Computed values

* MnZnCr₃AlSe₈ (R3m, #160): PBEsol maximum atom-resolved spin moment 3.980 μB, alloy formation enthalpy from the R3̄m parent compounds Mn₂Cr₃AlSe₈ and Zn₂Cr₃AlSe₈ -0.732 meV atom⁻¹
* (110) TiAu₂Cu surface (P4/mmm, #123), 6.3 Å film: PBEsol electron work function 4.57 eV
* Sc₃In₃AlN₇ (R3m, #160), hafnium replacing scandium (Hf_Sc) (site 1 of 3), 1 in 9: PET-MAD-S 1.6 (machine-learned potential) substitution energy -0.25 eV
* Sr2CuO3 (Immm), Si substituting for Cu, 1 in 5: PBEsol+DMFT long-time d-shell moment in the paramagnet (maximum over sites) 0.011 μB, largest instantaneous d-electron local moment 0.267 μB
* Ta₃InB₂ (P6₃/mmc, #194): LDA DOS near EF (about ±0.4 eV) 0.299 states/eV per atom
* ZnReF₆ (R3̄, #148), oxygen replacing fluorine (O_F), 16.7% O: TM total magnetization of the cell 2 μB, maximum atom-resolved spin moment 1.582 μB
* BaPtTe (P63/mmc), (11-20) surface, 9.2 Å film: r2SCAN electron work function 2.97 eV
* Mo5Pt4 (I4/mmm), (110) surface, 11.8 Å film: optPBE-vdW DOS near EF (about ±0.2 eV) 1.052 states/eV per atom
* ordered Ga₀.₅Al₀.₅P (P2/m, #10), neutral phosphorus antisite on the gallium site (P_Ga), 48-atom cell, from the pure elements: HSE06 (remark: doubtful: it includes the strain energy of another functional's geometry) formation energy E_f 2.83 eV
* distrontium stannate (Cmce, #64), scandium replacing tin (Sc_Sn), 25% Sc: HLE17 total magnetization of the cell 1 μB, maximum atom-resolved spin moment 0.259 μB
* Ga₅N₄As (R3m, #160), phosphorus replacing nitrogen (P_N) (site 2 of 4), 1 in 16: PBEsol substitution energy 1.37 eV
* (100) Sc₅SiSe₄ surface (I4/m, #87), 12.8 Å film: r2SCAN nearest-neighbor distance averaged over all atoms 2.631 Å, film thickness (nucleus to nucleus) 12.43 Å, minimum interatomic distance 2.549 Å
* BaHg2 (Imma), neutral Hg vacancy, 24-atom cell, Ba-rich: BLYP (remark: doubtful: it includes the strain energy of another functional's geometry) formation energy E_f 0.22 eV
* yttrium indate (P6₃cm, #185), ruthenium replacing indium (Ru_In), 1 in 6: PBEsol (remark: doubtful: differences from other cells or methods may come from unequal k-meshes, smearings or other settings) maximum atom-resolved spin moment 1.849 μB
* SnTiNb₂S₈, neutral vacant sulfur site (Vac_S) (site 6 of 8) in a sheet, 36-atom cell, from the pure elements: r2SCAN formation energy E_f 0.89 eV
* Ni₂AuCu₈, (001)-oriented slab, about 11 Å thick (on the ordered crystal's own axes), with Li for the outermost Cu: r2SCAN DOS near EF (about ±0.2 eV) 0.446 states/eV per atom